Simulation summary

When an O atom (bonded to 1 In and 2 Ga at 1.82 to 2.20 Å) in amorphous InGaO_x (In/Ga = 1/5) (defect-free, quenched sample 2) is calculated with LAK on r²SCAN geometries (remark: such values missed their lab check; a learned potential made the glass), the quadrupole coupling C_Q of ¹⁷O is 5.91 MHz.
We ran r²SCAN on C trapped at a vacancy of Si in TiSi (space group Pnma, orthorhombic) (C next to 7 Ti and 2 Si) and found that its vibrational energy ħω of C in the fixed host (lowest of three modes) is 27 meV, its vibrational energy ħω of C in the fixed host (middle of three modes) is 29 meV and its vibrational energy ħω of C in the fixed host (highest of three modes) is 41 meV.
We ran HSE06 on As at the Zr position (AsZr) in baddeleyite (ZrO2) (charge -2, spin 1/2, about C1 symmetry, nucleus: O with 1 As at 1.85 Å and 2 Zr at 2.04 to 2.19 Å, 1.85 Å from the atom with the most spin) (remark: this charge is never the stable one) and found that its net p spin on the atom (in its PAW sphere) is 0.033 electrons.
We ran r²SCAN+rVV10 on C at the S position (CS) in hexagonal CdS (remark: the spin is unsure) and found that its unpaired electrons (charge +3) is 1, its unpaired electrons (charge 0) is 2, its unpaired electrons (charge -1) is 1, its unpaired electrons (charge -2) is 0.0, its local moment on the C atom (charge +3, in its PAW sphere) is 0.22 μB and its local moment on the C atom (charge 0, in its PAW sphere) is 0.67 μB.
We ran PBEsol + Landauer transport on Cl substituting for Co at the Σ9 (221)[1-10] symmetric tilt grain boundary in fluorite CoSi2 (0.79 solute atoms per nm²) (remark: the same calculation in r2SCAN missed its lab check on pure metals' clean boundaries; may not be converged) and found that its specific resistance added to the clean boundary's is -0.14 fΩ m², its specific resistance is 1.76 fΩ m², its mean electron reflection probability is 59.0 % and its Landauer conductance per area is 0.3361 ×10¹⁵ S/m².
When cleavage through a sheet of interstitial H in the (111) plane of Si (space group Fd-3m, cubic) (3.9 H per nm² or 1 per 2 primitive cells of the plane, neutral cell, cut between atomic planes 2.36 Å apart) is calculated with PBEsol on rescaled r²SCAN geometries (remark: not checked against measurements; may be of another magnetic state; may depend on the slab's thickness; less certain, as the guest may lift the face's reconstruction), the change in the relaxed work of separation per H atom (its segregation energy from the crystal to the new surface, negative if it embrittles) is -2.18 eV, the relative change in the relaxed work of separation (from the pure crystal's) is -48.0 % and the relaxed work of separation (both faces together) is 1.475 J/m².
When the decomposition of surface-bound CH to surface-bound carbon and hydrogen atoms on aluminum/rhodium-terminated RhAl(110) is calculated with r²SCAN+rVV10//rev-vdW-DF2 (remark: the same calculation in rev-vdW-DF2 missed its lab check), the activation barrier from the adsorbed reactant is 1.48 eV.
When Na at the Ti position (NaTi) in TiN (space group Fm-3m, cubic) is calculated with optB86b-vdW on r²SCAN geometries (remark: not checked against measurements), the solution energy (against bulk Na and bulk Ti) is 3.19 eV.
We ran PBEsol + transition-state theory with r²SCAN vibrations on Al3Ta (space group I4/mmm) (stoichiometric crystal, D022 structure) (remark: the same calculation in r2SCAN missed its lab check on diffusion in compounds; a lower path may exist) and found that its Arrhenius activation energy at 300 °C of the net-transport (not tracer) diffusivity of Ta (along c) is 4.39 eV, its log10 of the net-transport (not tracer) diffusivity of Ta in cm²/s at 100 °C (along c) is -59.2, its log10 of the net-transport (not tracer) diffusivity of Ta in cm²/s at 300 °C (along c) is -38.5 and its log10 of the net-transport (not tracer) diffusivity of Ta in cm²/s at 400 °C (along c) is -32.8.
We ran B2GP-PLYP-D3(BJ)//ωB97X-D3(BJ) on gaseous IrCl3Br⁺ (singlet, cation of: bromotrichloroiridium) and found that its electronic energy of the triplet relative to the singlet is 0.44 eV.
We ran r²SCAN on an O atom (bonded to 2 Ga and 1 Zn; 3.73 Å from the defect) at an O vacancy (charge 0; the missing O was bonded to 1 In and 1 Ga; nearest metals Ga at 1.6 Å, In at 1.7 Å, Ga at 2.8 Å, Zn at 3.0 Å and Ga at 3.7 Å) in amorphous oxide with a metal composition of In:Ga:Zn = 1:4:1 (remark: not checked against measurements; a learned potential made the glass; with the core hole its sign may differ) and found that its initial-state O 1s binding-energy shift (relative to its element's mean in the defect-free film) is 0.20 eV and its initial-state O 1s binding-energy shift (relative to the same atom without the defect) is 0.11 eV.
When the gas-phase reaction Ti(C5Me5)(NMe2)3 → Ti(C5Me5)(NMe2)2 + NMe2 is calculated with a collision-limit estimate on ωB97M(2)//PBE0-D3(BJ) (remark: not checked against measurements), the log10 of an upper bound on the high-pressure rate constant in s⁻¹ (200 °C) is -10.4, the log10 of an upper bound on the high-pressure rate constant in s⁻¹ (300 °C) is -5.0 and the log10 of an upper bound on the high-pressure rate constant in s⁻¹ (400 °C) is -1.3.
We ran PBEsol on H at the Σ3 (111)[1-10] symmetric tilt grain boundary in fcc Cu (one solute atom per 0.66 nm²) (remark: the same calculation in r2SCAN missed its lab check) and found that its segregation energy from an interstitial site in bulk Cu (negative if bound) (most stable site) is -0.01 eV.
We ran r²SCAN-D4//ωB97X-D3(BJ) on the gas-phase dissociative electron attachment e⁻ + SnCl2(OiPr) → SnCl(OiPr) + Cl⁻ (remark: not checked against measurements) and found that its thermochemical threshold energy at 0 K is -1.55 eV.
When one impact of a neutral 6.8 eV Xe atom on adsorbate-free Pt(111) (incident at 45° from the normal, on a line that passes 1.61 Å from Pt at the top and 1.20 Å from Pt at the top, slab at 0 K, at the moment of the greatest force on the projectile) is calculated with r²SCAN molecular dynamics (remark: one trajectory, not a mean), the force on the projectile is 6.4 eV/Å, the distance from the projectile to the nearest Pt atom is 2.31 Å, the depth of the projectile (below the host's highest atom, negative above it) is -2.08 Å and the kinetic energy of the projectile is 4.95 eV.
We ran RPBE//rev-vdW-DF2 on the H-transfer step from adsorbed MoHO2Cl to the Mo(110) surface, MoHO2Cl* → MoO2Cl* + H* (remark: the barrier may be too low, as DFT didn't follow the whole path) and found that its activation barrier from the adsorbed reactant is 0.75 eV.
When the gas-phase ion-pair formation e⁻ + GaH2(SMe) → GaH(SMe)⁺ + H⁻ + e⁻ is calculated with r²SCAN-D4//ωB97X-D3(BJ) (remark: not checked against measurements), the thermochemical threshold energy at 0 K is 9.55 eV.
When the C-C pair (CS–CS) in 2H-MoS2 (space group P6_3/mmc, hexagonal) (2H polytype, at the measured lattice, charge -2, atom: Mo with 2 C at 2.03 Å and 4 S at 2.39 Å, 2.0 Å from the defect) is calculated with PBEsol ΔSCF on r²SCAN geometries (remark: such values missed their lab check, which had only other elements), the core-level Mo 3d binding-energy shift (relative to the perfect crystal) is -1.19 eV.
When interstitial Al (Al_i) in α-Si3N4 (space group P31c, trigonal) (with the pure elements as reservoirs) is calculated with HSE06 (remark: a lower state may be missing; not checked against measurements), the formation energy with Fermi level at valence band top (charge +3) is -3.31 eV, the formation energy with Fermi level at valence band top (charge +2) is -1.44 eV, the formation energy with Fermi level at valence band top (charge -2) is 12.96 eV and the formation energy with Fermi level at valence band top (charge -3) is 17.82 eV.
When C substituting for Si at the (101) twin boundary in C54 TiSi2 (one solute atom per 0.80 nm², with a the shortest axis and c the longest) is calculated with RPBE (remark: not checked against measurements; the solute relaxes over 1 Å off that site), the segregation energy from a substitutional site in bulk TiSi2 (negative if bound) (most stable site) is -1.51 eV.
When RhZn13 (space group C2/m, monoclinic) is calculated with RPBE//rev-vdW-DF2 (remark: not checked against measurements), the formation energy is -0.12 eV/atom.
We ran PW6B95-D3(BJ)//ωB97X-D3(BJ) on the gas-phase protolysis Cu(acac)2 + HCl → Cu(acac)Cl + Hacac (Hacac: acetylacetone (enol), acac: acetylacetonate) (remark: the same calculation in ωB97M-V missed its lab check on activation energies) and found that its activation enthalpy at 298 K (from separated reactants, doublet path) is 27.1 kJ/mol.
When dissociative ionization of gaseous SiCl2I2 into SiCl2I + I⁺ + 2 e⁻ by electron impact is calculated with CCSD(T)//ωB97X-D3(BJ) (remark: not checked against measurements), the thermochemical threshold energy at 0 K is 13.20 eV.
When the aqueous cleavage of the Ge-H bond of Ge(GeH3)F2-H (a cluster model of germanium) by HF2⁻ (3 further explicit waters, etchant at 1 mol/L, associative path) is calculated with ωB97M-V/C-PCM//B3LYP-D4 (remark: this method missed its lab check; ωB97M-V's barriers for Ge and SiGe are far above those from measured etch rates), the Gibbs energy barrier at 25 °C (largest rise from the reactants or any minimum reached first) is 100.3 kJ/mol and the log10 of the Eyring rate per bond in s⁻¹ (25 °C, 1 mol/L of etchant) is -4.8.
When an isolated pair of neutral H and Sn atoms (lowest electronic state found, relative to the separate atoms) is calculated with scalar-relativistic ωB97M-V (remark: not checked against measurements), the interaction energy (0.25 Å apart) is 660.9 eV, the interaction energy (0.3 Å apart) is 447.9 eV, the interaction energy (0.35 Å apart) is 310.2 eV, the interaction energy (0.4 Å apart) is 219.2 eV, the interaction energy (0.45 Å apart) is 158.2 eV and the interaction energy (0.5 Å apart) is 116.7 eV.
When the gas-phase dissociative ionization e⁻ + BCl2(OPh) → BCl2 + OPh⁺ + 2 e⁻ is calculated with r²SCAN-D4//ωB97X-D3(BJ) (remark: not checked against measurements), the thermochemical threshold energy at 0 K is 13.34 eV.
When the gas-phase reaction Si(OCH3)3(CH2CH2CH3) + cyclo[NHSiH2NHSiH2] → Si(OCH3)2(CH2CH2CH3)(cyclo[NSiH2NHSiH2]) + CH3OH (second reactant: a molecular model of a silazane ring of two Si; surface modeled: silicon nitride) is calculated with ωB97M-V//ωB97X-D3(BJ), the Eckart tunneling factor at the highest transition state (100 °C) is 2.7, the Eckart tunneling factor at the highest transition state (200 °C) is 1.8, the Eckart tunneling factor at the highest transition state (300 °C) is 1.5 and the Eckart tunneling factor at the highest transition state (400 °C) is 1.3.
When Nb at the Ga position (NbGa) in monoclinic Ga2O3 (on the 4i site with 6 O neighbours at a mean 2.00 Å) is calculated with DD-RSH-CAM (remark: a lower state may be missing), the emission width at 300 K (hole capture at charge +1) is 0.74 eV.
We ran PBEsol ΔSCF on r²SCAN+rVV10 geometries on a C atom (bonded to 2 H, N and C; one of 4 alike) of gaseous tetrakis(ethylmethylamido)tin (Sn(NEtMe)4) (isolated molecule) and found that its core-level C 1s binding energy (from the vacuum level, calibrated to one measured line) is 290.80 eV and its core-level C 1s binding-energy shift (relative to C bonded to 4 H in gaseous CH4) is -0.04 eV.
We ran LAK on r²SCAN geometries on an O atom (bonded to 2 In and 2 Zn; 3.83 Å from the defect) at interstitial H (charge +1; as a hydroxyl; nearest metals Zn at 2.3 Å, In at 2.6 Å, In at 2.7 Å, In at 2.8 Å and In at 2.9 Å) in amorphous oxide with a metal composition of In:Ga:Zn = 5:1:3 (remark: such values missed their lab check; a learned potential made the glass) and found that its quadrupole coupling C_Q of ¹⁷O is 2.67 MHz.
When an O atom (neighbours Ga at 1.89 Å (which has 4 O), Ga at 1.91 Å (5 O), Zn at 2.04 Å (4 O), In at 2.42 Å (5 O)) in InGaZnO4 (amorphous, low density, 5.24 g/cm³) (defect-free, quenched sample 2, 1 eV broadening, energy scale calibrated to ZnO's measured peak) is calculated with r²SCAN with half a core hole (remark: such values missed their lab check; a learned potential made the glass), the onset of the O K-edge absorption (where the cross-section reaches 0.25 Mb) is 532.88 eV, the centroid of the O K-edge absorption (over 528 to 548 eV) is 538.82 eV, the peak energy of the O K-edge absorption (1st of 3 peaks) is 535.3 eV, the peak energy of the O K-edge absorption (2nd of 3 peaks) is 537.2 eV and the peak energy of the O K-edge absorption (3rd of 3 peaks) is 541.7 eV.
We ran r²SCAN+rVV10//rev-vdW-DF2 on CH3CH2CH2 on the Si-terminated (10-12) surface of TaSi2 (remark: the same calculation in rev-vdW-DF2 missed its lab check) and found that its formation energy (against CH4(g) and H2(g)) is 1.25 eV.